Computed values

[PBE] MoReTe4, atomically thin sheet (remark: doubtful): formation energy per atom = -0.02 eV/atom
[r²SCAN+rVV10] Ni3Cu3Si2 [Pmm2] (remark: doubtful: it includes the strain energy of another functional's geometry): formation energy per atom = -0.25 eV/atom
[LDA] ClPbSbSn [Amm2, No. 38] (remark: doubtful: it includes the strain energy of another functional's geometry): formation energy per atom = -0.31 eV/atom
[PBEsol] ordered In0.5Ga0.25Al0.25As [P3m1, No. 156]: formation energy per atom = -0.25 eV/atom
[SevenNet-l3i5 (machine-learned potential)] HfO3Pb [I4/mcm, No. 140]: formation energy per atom = -2.57 eV/atom
[PBEsol] CoCu2Ga [Fm-3m, No. 225]: formation energy per atom = 0.02 eV/atom
[PBE] GeSc2Te4 [I-4m2, No. 119]: formation energy per atom = -0.81 eV/atom
[PBE] ordered Mg0.5Zn0.5O [P3m1, No. 156], P3m1 atomic arrangement with 17% mixed pairs: formation energy per atom = -2.02 eV/atom
[PBE] Sc3In2GaN6 [C2/m] (remark: doubtful: it includes the strain energy of another functional's geometry): formation energy per atom = -0.79 eV/atom
[PBE] BGe2V [R3m, No. 160] (remark: doubtful: it includes the strain energy of another functional's geometry): formation energy per atom = 0.23 eV/atom
[PBE] Au2Cl3Cs [Cmcm, No. 63]: formation energy per atom = -0.72 eV/atom
[WC] L12 TaRh3 [Pm-3m]: formation energy per atom = -0.63 eV/atom
[r2SCAN] TiVO4 [Pc] (remark: doubtful: it includes the strain energy of another functional's geometry): formation energy per atom = -2.99 eV/atom
[LDA] O8Si3Ti [P3, No. 143]: formation energy per atom = -3.14 eV/atom
[rev-vdW-DF2] ordered Sn0.5Ge0.5O [Cmc21, No. 36]: formation energy per atom = -1.26 eV/atom
[PBE] MoO5Re [Cc, No. 9]: formation energy per atom = -1.71 eV/atom
[MACE-MPA-0+D3(BJ) (machine-learned potential)] Sc2O3 [P-3m1]: formation energy per atom = -3.68 eV/atom [measured: Sc2O3 (C-type, Ia-3): formation enthalpy -1906 kJ/mol]
[SevenNet-l3i5 (machine-learned potential)] Ba3O9TaTi2 [Cmmm, No. 65]: formation energy per atom = -3.05 eV/atom
[r2SCAN] rocksalt NNb: formation energy per atom = -1.15 eV/atom [measured: NNb (phase not stated): formation enthalpy -237.42 kJ/mol (298 K)]
[PBE+D3(BJ)] Bi2O3 [P42/mcm, No. 132] (remark: doubtful: it includes the strain energy of another functional's geometry): formation energy per atom = -1.07 eV/atom [measured: Bi2O3 (P21/c): formation enthalpy -138 kcal/mol (298 K)]
[PET-OMat-S+D3(BJ) (machine-learned potential)] Cd3Cs2N2Se [P6/mmm, No. 191]: formation energy per atom = 0.17 eV/atom
[PBE] ordered GeS0.5Se0.5 [R-3m, No. 166]: formation energy per atom = -0.20 eV/atom
[vdW-DF-cx] AlO8Sr4V [C2/m, No. 12] (remark: doubtful: it includes the strain energy of another functional's geometry): formation energy per atom = -3.19 eV/atom
[PBE] HoVC4 [Pbam]: formation energy per atom = 0.31 eV/atom